Computed values

BLa₃O₆ [Cmc2₁, #36] / r2SCAN, for one domain at 0 K / magnitude of the longitudinal piezoelectric coefficient d33 along c 0.2 pC/N
Rb3Ta3O6(BO3)2 [P-62m] / r2SCAN, for one domain at 0 K / magnitude of the longitudinal piezoelectric coefficient d33 along c 0.0 pC/N
LiNbO₆W [R3, #146] / r2SCAN, for one domain at 0 K / magnitude of the longitudinal piezoelectric coefficient d33 along c 9.6 pC/N
langasite-type Ba₃Ga₂Ge₄O₁₄ / r2SCAN, for one domain at 0 K / magnitude of the longitudinal piezoelectric coefficient d33 along c 0.0 pC/N
CFKMgO₃ [P-6, #174] / r2SCAN, for one domain at 0 K / magnitude of the longitudinal piezoelectric coefficient d33 along c 0.0 pC/N
SrAcAlO4 [Cmcm] / a symmetry test for piezoelectricity / magnitude of the longitudinal piezoelectric coefficient d33 along c 0.0 pC/N / highest piezoelectric coupling k² for thickness-longitudinal vibration 0.0 % / maximum longitudinal piezoelectric coefficient d33 0.0 pC/N / maximum longitudinal piezoelectric stress coefficient 0.00 C m⁻² / maximum effective transverse piezoelectric coefficient e31,f 0.00 C m⁻² / maximum longitudinal piezoelectric voltage coefficient 0 mV m/N
sodium aluminum hexafluoride [R3, #146] / PBEsol, for one domain at 0 K / magnitude of the longitudinal piezoelectric coefficient d33 along c 24.7 pC/N
wurtzite zinc monoselenide / LDA, for one domain at 0 K / magnitude of the longitudinal piezoelectric coefficient d33 along c 0.7 pC/N
Ba5O4(O2) [I4mm] / r2SCAN, for one domain at 0 K / magnitude of the longitudinal piezoelectric coefficient d33 along c 36.8 pC/N
I₄Li₃Na [R-3m, #166] / a symmetry test for piezoelectricity / magnitude of the longitudinal piezoelectric coefficient d33 along c 0.0 pC/N / highest piezoelectric coupling k² for thickness-longitudinal vibration 0.0 % / maximum longitudinal piezoelectric coefficient d33 0.0 pC/N / maximum longitudinal piezoelectric stress coefficient 0.00 C m⁻² / maximum effective transverse piezoelectric coefficient e31,f 0.00 C m⁻² / maximum longitudinal piezoelectric voltage coefficient 0 mV m/N
HoKO₆Ti₂ [Pmc2₁, #26] / r2SCAN, for one domain at 0 K / magnitude of the longitudinal piezoelectric coefficient d33 along c 17.0 pC/N
ClCsF₂Pb [I4mm, #107] / r2SCAN+rVV10, for one domain at 0 K / magnitude of the longitudinal piezoelectric coefficient d33 along c 2.6 pC/N
La3InS6 [Pnn2] / r2SCAN, for one domain at 0 K / magnitude of the longitudinal piezoelectric coefficient d33 along c 7.5 pC/N
lithium chloride [F-43m, #216] / r2SCAN+rVV10, for one domain at 0 K / magnitude of the longitudinal piezoelectric coefficient d33 along c 0.0 pC/N
Ga₃La₃MgO₁₄Si₂ [P321, #150] / PBEsol, for one domain at 0 K / magnitude of the longitudinal piezoelectric coefficient d33 along c 0.0 pC/N
AlBNa₂S₄ [P2/c, #13] / a symmetry test for piezoelectricity / magnitude of the longitudinal piezoelectric coefficient d33 along c 0.0 pC/N / highest piezoelectric coupling k² for thickness-longitudinal vibration 0.0 % / maximum longitudinal piezoelectric coefficient d33 0.0 pC/N / maximum longitudinal piezoelectric stress coefficient 0.00 C m⁻² / maximum effective transverse piezoelectric coefficient e31,f 0.00 C m⁻² / maximum longitudinal piezoelectric voltage coefficient 0 mV m/N